DFT results

We ran DFT (r2SCAN) on Fe$_{5}$B$_{2}$Si in #140 and found that its electronic DOS in a window of about ±0.4 eV centered on the Fermi energy is 0.541 states/eV per atom, its spin polarization P close to the Fermi level is -40.92 % and its largest on-site spin moment is 2.589 μB.
We ran hybrid DFT (HSE06) on In$_{2}$GaAs$_{3}$ in #12 (+2% biaxial strain in the (001) plane) and found that its electronic DOS in a window of about ±0.4 eV centered on the Fermi energy is 0.265 states/eV per atom.